Crystal, Space group, Case, Theory, Remark, Result
Si, Fd-3m, "interstitial Al at the Frank partial of interstitial type, Burgers vector 1/3⟨111⟩, line along ⟨110⟩, fault plane (111), core structure: 5/7 ring, with every atom fourfold, one defect per 15.4 Å of line", DFT-r2SCAN, this method missed its lab check, "E_b to the dislocation (E_b > 0 attractive), E_F at midgap, q_core = -1, q_bulk = +1 1.52 eV; defect–dislocation binding energy for q = +1, positive for attraction 1.32 eV"
SiC, P63mc, "Si vacancy at the C core of the basal 90° Shockley partial, 4H polytype, Burgers vector 1/3⟨1-100⟩, line along ⟨11-20⟩, glide plane (0001), core structure: glide set, with the single-period reconstruction, one defect per 12.3 Å of line", HSE06 on r2SCAN geometries, the same calculation in r2SCAN missed its lab check in Si; may include the metastable core's own relaxation; a neighbour fills the vacancy at the core or in the bulk, "defect–dislocation interaction energy, attraction counted as positive, Fermi energy 0.51 eV above the valence band edge 3.05 eV; defect–dislocation interaction energy, attraction counted as positive, Fermi energy 2.61 eV above the valence band edge 3.18 eV"
GaAs, F-43m, "Ga-site Mn at the 90° As-core Shockley partial, Burgers vector 1/6⟨112⟩, line along ⟨110⟩, glide plane (111), core structure: glide set, with the double-period reconstruction, one defect per 16.0 Å of line", DFT-r2SCAN, "this method missed its lab check in Si; includes the potential of a charged line, which depends on the cell", "defect–dislocation binding energy for q = -1, positive for attraction 0.72 eV"
Mo, Im-3m, "interstitial boron atom at the 1/2⟨111⟩ edge dislocation, Burgers vector 1/2⟨111⟩, line along ⟨112⟩, glide plane (110), one defect per 7.7 Å of line", RPBE on PBEsol geometries, the same calculation in r2SCAN missed its lab check in other metals, "E_b to the dislocation, positive if attractive 2.17 eV"
Ge, Fd-3m, "gallium replacing germanium at the Shockley partial of 30° character, Burgers vector 1/6⟨112⟩, line along ⟨110⟩, glide plane (111), core structure: glide set, with its core atoms paired along the line, one defect per 16.1 Å of line", HSE06 on r2SCAN geometries, the same calculation in r2SCAN missed its lab check in Si; an electronic state is unsure, "defect–dislocation binding energy for q = -1, positive for attraction 0.19 eV"
Ru, P63/mmc, "interstitial F at the basal ⟨a⟩ edge dislocation, Burgers vector 1/3⟨11-20⟩, line along ⟨1-100⟩, glide plane (0001), one defect per 9.3 Å of line", RPBE on PBEsol geometries, the same calculation in r2SCAN missed its lab check in other metals, "E_b to the dislocation, positive if attractive 3.94 eV"
GaN, P6_3mc, "Fe substituting for Ga at a c-type threading screw dislocation (TSD), Burgers vector [0001], line along [0001], lowest core structure found, one defect per 10.4 Å of line", DFT-r2SCAN, this method missed its lab check in Si; an electronic state is unsure, "defect–dislocation interaction energy, attraction counted as positive, Fermi energy 1.02 eV above the valence band edge 1.30 eV; defect–dislocation interaction energy, attraction counted as positive, Fermi energy 2.25 eV above the valence band edge 1.29 eV"
W, Im-3m, "Cu solute substituting for W at the screw dislocation with Burgers vector 1/2⟨111⟩, Burgers vector 1/2⟨111⟩, line along ⟨111⟩, one defect per 8.2 Å of line", RPBE on PBEsol geometries, the same calculation in r2SCAN missed its lab check, "E_b to the dislocation, positive if attractive 0.85 eV"
Ir, Fm-3m, "Sn on Ir's site at the 1/2⟨110⟩ edge dislocation, Burgers vector 1/2⟨110⟩, line along ⟨112⟩, glide plane (111), one defect per 9.4 Å of line", r2SCAN on PBEsol geometries, this method missed its lab check in other metals, "E_b to the dislocation, positive if attractive 1.46 eV"